DFT results

[DFT (PBEsol)] InGaAl2N4 (P-42m), -0.8% uniaxial strain along [001]: hole effective mass (harmonic mean over directions) = 0.487 m0, strain energy per atom = 0.347 meV atom⁻¹, tension-positive uniaxial stress = -1.090 GPa
[DFT (PBEsol)] Ga₄AlAs₅ (I-4m2, tetragonal): hole effective mass (harmonic mean over directions) = 0.069 m0
[PBE+D3(BJ)] Al₂AsP (R3m, rhombohedral): hole effective mass (harmonic mean over directions) = 0.277 m0
[DFT (PBE)] CsRbCl₂ (P4/mmm, tetragonal) (remark: doubtful): hole effective mass (harmonic mean over directions) = 1.701 m0
[DFT (PBEsol)] AgCu₂Al₃O₆ (C2/m, monoclinic), (001) biaxial strain, ε = -1.5%: hole effective mass (harmonic mean over directions) = 1.357 m0, strain energy per atom = 3.407 meV atom⁻¹, average in-plane stress (tensile positive) = -3.368 GPa
[DFT (PBEsol)] AuScHf2O6 (Pmm2): hole effective mass (harmonic mean over directions) = 1.862 m0
[optB88-vdW] Mo₄S₇Se (P3m1, trigonal), at 4 gigapascals: hole effective mass (harmonic mean over directions) = 0.754 m0
[DFT-LDA] Sc2AlN3 (C2/c): hole effective mass (harmonic mean over directions) = 0.402 m0
[DFT (PBEsol)] Ta2O5 (Cmmm), +1.6% biaxial strain in the (001) plane: hole effective mass (harmonic mean over directions) = 2.053 m0
[DFT (PBE)] W₂Mo₂STe₇ (Cm, monoclinic): hole effective mass (harmonic mean over directions) = 2.409 m0
[DFT (PBEsol)] Li3Ag2F5 (Immm), +0.8% biaxial strain in the (001) plane: hole effective mass (harmonic mean over directions) = 2.252 m0, strain energy per atom = 0.430 meV atom⁻¹, average in-plane stress (tensile positive) = 0.808 GPa
[r2SCAN meta-GGA] In₂O₃ (P3₁21, trigonal), (11-20) biaxial strain, ε = +1% (remark: doubtful): hole effective mass (harmonic mean over directions) = 2.017 m0